Computed values

BiTbSe3 (R3m); PBEsol, with HSE06's band energies; acoustic-mode share of the resistance to electron transport, to the nearest 5 percent 10 %; electron momentum relaxation time 20 fs; μe (best axis, full e–ph matrix elements) 130 cm²/(V s); thermopower magnitude at an electron density of 10¹⁸ cm⁻³ from the same model 350 μV K⁻¹; conduction-band density-of-states mass from the HSE06 band structure 0.38 mₑ; μn in the basal plane of a hexagonal, trigonal or tetragonal structure 130 cm²/(V s)
Ca2GeSe2S2 (Ama2); PBEsol, with HSE06's band energies; acoustic-mode share of the resistance to electron transport, to the nearest 5 percent 5 %; electron momentum relaxation time 14 fs; μe (best axis, full e–ph matrix elements) 54 cm²/(V s); thermopower magnitude at an electron density of 10¹⁸ cm⁻³ from the same model 370 μV K⁻¹; conduction-band density-of-states mass from the HSE06 band structure 0.48 mₑ; percentage of hole resistivity due to acoustic phonon scattering (rounded to the nearest 5%) 5 %
ordered Sc0.5In0.5N (P-4m2); PBEsol, with HSE06's band energies; acoustic-mode share of the resistance to electron transport, to the nearest 5 percent 5 %; electron momentum relaxation time 120 fs; μe (best axis, full e–ph matrix elements) 820 cm²/(V s); thermopower magnitude at an electron density of 10¹⁸ cm⁻³ from the same model 290 μV K⁻¹; conduction-band density-of-states mass from the HSE06 band structure 0.29 mₑ; μn in the basal plane of a hexagonal, trigonal or tetragonal structure 820 cm²/(V s)
AlZnON (Pmc21); PBEsol, with HSE06's band energies; acoustic-mode share of the resistance to electron transport, to the nearest 5 percent 15 %; electron momentum relaxation time 43 fs; μe (best axis, full e–ph matrix elements) 300 cm²/(V s); thermopower magnitude at an electron density of 10¹⁸ cm⁻³ from the same model 290 μV K⁻¹; conduction-band density-of-states mass from the HSE06 band structure 0.29 mₑ; weighted electron mobility μ(m*_DOS/me)^(3/2) 40 cm²/(V s)
BeZnTe2 (P-4m2); PBEsol, with HSE06's band energies; acoustic-mode share of the resistance to electron transport, to the nearest 5 percent 10 %; electron momentum relaxation time 56 fs; μe (best axis, full e–ph matrix elements) 360 cm²/(V s); thermopower magnitude at an electron density of 10¹⁸ cm⁻³ from the same model 310 μV K⁻¹; conduction-band density-of-states mass from the HSE06 band structure 0.33 mₑ; μn in the basal plane of a hexagonal, trigonal or tetragonal structure 250 cm²/(V s)
BaS3 (barium trisulfide) (P-421m); PBEsol, with HSE06's band energies; acoustic-mode share of the resistance to electron transport, to the nearest 5 percent 5 %; electron momentum relaxation time 9 fs; μe (best axis, full e–ph matrix elements) 26 cm²/(V s); thermopower magnitude at an electron density of 10¹⁸ cm⁻³ from the same model 490 μV K⁻¹; conduction-band density-of-states mass from the HSE06 band structure 1.34 mₑ; μn in the basal plane of a hexagonal, trigonal or tetragonal structure 26 cm²/(V s)
ordered Cs0.5Rb0.5O (P-62m); PBEsol, with HSE06's band energies; acoustic-mode share of the resistance to electron transport, to the nearest 5 percent 0.00 %; electron momentum relaxation time 6 fs; μe (best axis, full e–ph matrix elements) 15 cm²/(V s); thermopower magnitude at an electron density of 10¹⁸ cm⁻³ from the same model 420 μV K⁻¹; conduction-band density-of-states mass from the HSE06 band structure 0.75 mₑ; μn in the basal plane of a hexagonal, trigonal or tetragonal structure 15 cm²/(V s)
K2AuP (Cmcm); PBEsol, with HSE06's band energies; acoustic-mode share of the resistance to electron transport, to the nearest 5 percent 0.00 %; electron momentum relaxation time 16 fs; μe (best axis, full e–ph matrix elements) 150 cm²/(V s); thermopower magnitude at an electron density of 10¹⁸ cm⁻³ from the same model 370 μV K⁻¹; conduction-band density-of-states mass from the HSE06 band structure 0.40 mₑ; weighted electron mobility μ(m*_DOS/me)^(3/2) 22 cm²/(V s)
Al2ZnGeN4 (I-42m); PBEsol, with HSE06's band energies; acoustic-mode share of the resistance to electron transport, to the nearest 5 percent 15 %; electron momentum relaxation time 150 fs; μe (best axis, full e–ph matrix elements) 970 cm²/(V s); thermopower magnitude at an electron density of 10¹⁸ cm⁻³ from the same model 290 μV K⁻¹; conduction-band density-of-states mass from the HSE06 band structure 0.29 mₑ; μn in the basal plane of a hexagonal, trigonal or tetragonal structure 970 cm²/(V s)
ordered Mg0.5Cd0.5Te (P-4m2); PBEsol, with HSE06's band energies; acoustic-mode share of the resistance to electron transport, to the nearest 5 percent 0.00 %; electron momentum relaxation time 52 fs; μe (best axis, full e–ph matrix elements) 580 cm²/(V s); thermopower magnitude at an electron density of 10¹⁸ cm⁻³ from the same model 240 μV K⁻¹; conduction-band density-of-states mass from the HSE06 band structure 0.15 mₑ; μn in the basal plane of a hexagonal, trigonal or tetragonal structure 580 cm²/(V s)
InAlO3 (P63/mmc); PBEsol, with HSE06's band energies; acoustic-mode share of the resistance to electron transport, to the nearest 5 percent 0.00 %; electron momentum relaxation time 54 fs; μe (best axis, full e–ph matrix elements) 330 cm²/(V s); thermopower magnitude at an electron density of 10¹⁸ cm⁻³ from the same model 290 μV K⁻¹; conduction-band density-of-states mass from the HSE06 band structure 0.30 mₑ; percentage of hole resistivity due to acoustic phonon scattering (rounded to the nearest 5%) 10 %
Cd2HgS3 (Imm2); PBEsol, with HSE06's band energies; acoustic-mode share of the resistance to electron transport, to the nearest 5 percent 0.00 %; electron momentum relaxation time 52 fs; μe (best axis, full e–ph matrix elements) 640 cm²/(V s); thermopower magnitude at an electron density of 10¹⁸ cm⁻³ from the same model 210 μV K⁻¹; conduction-band density-of-states mass from the HSE06 band structure 0.14 mₑ; weighted electron mobility μ(m*_DOS/me)^(3/2) 31 cm²/(V s)
WLi2S4 (P-42m); PBEsol, with HSE06's band energies; acoustic-mode share of the resistance to electron transport, to the nearest 5 percent 15 %; electron momentum relaxation time 26 fs; μe (best axis, full e–ph matrix elements) 40 cm²/(V s); thermopower magnitude at an electron density of 10¹⁸ cm⁻³ from the same model 470 μV K⁻¹; conduction-band density-of-states mass from the HSE06 band structure 1.29 mₑ; basal-plane electron mobility 33 cm²/(V s)
I-copper tungsten sulfide (I-42m); PBEsol, with HSE06's band energies; acoustic-mode share of the resistance to electron transport, to the nearest 5 percent 35 %; electron momentum relaxation time 50 fs; μe (best axis, full e–ph matrix elements) 65 cm²/(V s); thermopower magnitude at an electron density of 10¹⁸ cm⁻³ from the same model 520 μV K⁻¹; conduction-band density-of-states mass from the HSE06 band structure 2.10 mₑ; basal-plane electron mobility 65 cm²/(V s)
NaScTe2 (R-3m); PBEsol, with HSE06's band energies; acoustic-mode share of the resistance to electron transport, to the nearest 5 percent 0.00 %; electron momentum relaxation time 17 fs; μe (best axis, full e–ph matrix elements) 58 cm²/(V s); thermopower magnitude at an electron density of 10¹⁸ cm⁻³ from the same model 520 μV K⁻¹; conduction-band density-of-states mass from the HSE06 band structure 1.72 mₑ; absolute value of the Seebeck coefficient S at p = 10¹⁸ cm⁻³ (p-type, same model) 360 μV K⁻¹
MgZnTeSe (R3m), carriers: electrons; PBEsol, with HSE06's band energies; acoustic-mode share of the resistance to electron transport, to the nearest 5 percent 0.00 %; conduction-band density-of-states mass from the HSE06 band structure 0.16 mₑ